DFT results

According to r2SCAN meta-GGA, a Ba₅Si₂N₆(001) slab [P2₁2₁2₁] (Ba termination above BaN) (remark: The ionisation energy lies outside the usual range, so it may be wrong) has a filled surface-state position with respect to the VB maximum of 0.17 eV, an unoccupied surface-state position below the conduction band edge of 1.40 eV and an average surface stress (f_xx + f_yy)/2 (positive in tension) of 0.8 N/m.

According to r²SCAN+U, a (110)-oriented surface of cobalt blue (CoAl₂O₄) (a half-occupied layer of Al termination above O) has a filled surface-state position with respect to the VB maximum of 0.65 eV, an unoccupied surface-state position below the conduction band edge of 0.82 eV and an average surface stress (f_xx + f_yy)/2 (positive in tension) of 0.4 N/m.

At the r²SCAN+U level, the (010) surface of SrAg2NiF6 [P21/c] (ending in F over F and AgF) shows a filled surface-state position with respect to the VB maximum of 0.30 eV and an average surface stress (f_xx + f_yy)/2 (positive in tension) of 0.4 N/m.

According to r²SCAN+rVV10, an ordered Ga₀.₇₅Al₀.₂₅Sb(210) slab [P4̄3m] (a half-occupied layer of Ga termination above 2 Sb) has a filled surface-state position with respect to the VB maximum of 0.30 eV, an unoccupied surface-state position below the conduction band edge of 0.18 eV and an average surface stress (f_xx + f_yy)/2 (positive in tension) of 1.1 N/m.

According to r2SCAN meta-GGA, a cubic antiperovskite Na₃OCl(100) slab (a half-occupied layer of NaCl termination above Na₂O) has a filled surface-state position with respect to the VB maximum of 0.21 eV, an unoccupied surface-state position below the conduction band edge of 0.43 eV and an average surface stress (f_xx + f_yy)/2 (positive in tension) of 0.3 N/m.

At the r2SCAN meta-GGA level, the (10-11) surface of Mg3N2 [R-3c] (ending in half a plane of Mg over N, Mg and Mg) shows a filled surface-state position with respect to the VB maximum of 0.57 eV, an unoccupied surface-state position below the conduction band edge of 0.51 eV and an average surface stress (f_xx + f_yy)/2 (positive in tension) of -0.9 N/m.

According to r²SCAN+U, a (110)-oriented surface of cobalt chromium oxide (CoCrO₄) [Cmcm] (O termination above Cr and 2 O) has a filled surface-state position with respect to the VB maximum of 0.26 eV and an average surface stress (f_xx + f_yy)/2 (positive in tension) of 0.4 N/m.

According to r2SCAN meta-GGA, the (010) surface of SmBO3 [P-1] (ending in O over O and SmB) (remark: 4f levels left out) has a filled surface-state position with respect to the VB maximum of 0.52 eV and an average surface stress (f_xx + f_yy)/2 (positive in tension) of 1.4 N/m.

According to r²SCAN+rVV10, the (101) surface of Cs2MgCl4 [Pnma] (ending in half a plane of Cl over half a plane of Cl and CsMg) has a filled surface-state position with respect to the VB maximum of 0.73 eV and an average surface stress (f_xx + f_yy)/2 (positive in tension) of -0.1 N/m.

According to r²SCAN+rVV10, the (10-10) surface of wurtzite MgSe [P63mc] (ending in MgSe over MgSe) has a filled surface-state position with respect to the VB maximum of 0.21 eV and an average surface stress (f_xx + f_yy)/2 (positive in tension) of 0.0 N/m.

According to r2SCAN meta-GGA, a Pd₂OCl₂(001) slab [I4₁/amd] (a half-occupied layer of Pd termination above Cl) has a filled surface-state position with respect to the VB maximum of 0.30 eV, an unoccupied surface-state position below the conduction band edge of 0.38 eV and an average surface stress (f_xx + f_yy)/2 (positive in tension) of -0.3 N/m.

According to r2SCAN meta-GGA, a (101̄1)-oriented surface of scandium tungsten oxide (Sc₆WO₁₂) [R3̄] (2 O termination above Sc) has a filled surface-state position with respect to the VB maximum of 0.64 eV and an average surface stress (f_xx + f_yy)/2 (positive in tension) of -2.1 N/m.

At the r²SCAN+U level, a Zn₂VO(PO₄)₂(310) slab [I4cm] (O termination above O, O and ZnOP) shows a filled surface-state position with respect to the VB maximum of 1.09 eV, an unoccupied surface-state position below the conduction band edge of 0.46 eV and an average surface stress (f_xx + f_yy)/2 (positive in tension) of 0.6 N/m.

At the r2SCAN meta-GGA level, the (111) surface of Mg2RuH6 [Fm-3m] (ending in MgH3 over Ru) shows a filled surface-state position with respect to the VB maximum of 0.10 eV and an average surface stress (f_xx + f_yy)/2 (positive in tension) of 0.2 N/m.

According to r2SCAN meta-GGA, an α-PbO2-type MgF₂(110) slab (F termination above Mg) has a filled surface-state position with respect to the VB maximum of 0.49 eV, an unoccupied surface-state position below the conduction band edge of 0.38 eV and an average surface stress (f_xx + f_yy)/2 (positive in tension) of 0.9 N/m.

According to r2SCAN meta-GGA, a (010)-oriented surface of rubidium erbium copper sulfide (RbEr₂Cu₃S₅) [Cmcm] (RbS₂ termination above 2 Cu) (remark: 4f levels left out) has a filled surface-state position with respect to the VB maximum of 0.23 eV and an average surface stress (f_xx + f_yy)/2 (positive in tension) of -0.5 N/m.

According to r2SCAN meta-GGA, the (10-1) surface of Ca2Nb2O7 [P21] (ending in O over O and Ca) has a filled surface-state position with respect to the VB maximum of 0.25 eV and an average surface stress (f_xx + f_yy)/2 (positive in tension) of 0.0 N/m.

According to r2SCAN meta-GGA, a (112̄)-oriented surface of potassium gadolinium tungsten oxide (KGdW₂O₈) [C2/c] (2 O termination above O) has a filled surface-state position with respect to the VB maximum of 0.50 eV, an unoccupied surface-state position below the conduction band edge of 0.37 eV and an average surface stress (f_xx + f_yy)/2 (positive in tension) of 0.7 N/m.

At the r²SCAN+U level, a (101̄0)-oriented surface of barium manganese fluoride (BaMn₂F₆) [P3̄1m] (a half-occupied layer of BaF₂ termination above Mn) shows a filled surface-state position with respect to the VB maximum of 0.17 eV and an average surface stress (f_xx + f_yy)/2 (positive in tension) of 0.0 N/m.

At the r2SCAN meta-GGA level, the (100) surface of Sn2OF5 [C2/m] (ending in F over F and F) shows a filled surface-state position with respect to the VB maximum of 0.17 eV and an average surface stress (f_xx + f_yy)/2 (positive in tension) of 0.4 N/m.

At the r2SCAN meta-GGA level, a CaMgSiO₄ olivine(110) slab (SiO termination above 2 O and O) shows a filled surface-state position with respect to the VB maximum of 0.95 eV, an unoccupied surface-state position below the conduction band edge of 0.52 eV and an average surface stress (f_xx + f_yy)/2 (positive in tension) of -0.3 N/m.

According to r2SCAN meta-GGA, a (101̄)-oriented surface of lithium tantalum oxide (LiTa₃O₈) [P2₁/c] (O termination above 2 O and O) has a filled surface-state position with respect to the VB maximum of 0.66 eV and an average surface stress (f_xx + f_yy)/2 (positive in tension) of -1.0 N/m.

At the r2SCAN meta-GGA level, a (101̄1)-oriented surface of barium gallium oxide (BaGa₄O₇) [P6₃/m] (O termination above O and Ga) shows a filled surface-state position with respect to the VB maximum of 0.72 eV, an unoccupied surface-state position below the conduction band edge of 0.21 eV and an average surface stress (f_xx + f_yy)/2 (positive in tension) of 0.6 N/m.

According to r2SCAN meta-GGA, a (101)-oriented surface of zirconium nitride (Zr₃N₄) [Pnma] (ZrN termination above N) has a filled surface-state position with respect to the VB maximum of 0.37 eV, an unoccupied surface-state position below the conduction band edge of 0.63 eV and an average surface stress (f_xx + f_yy)/2 (positive in tension) of -1.4 N/m.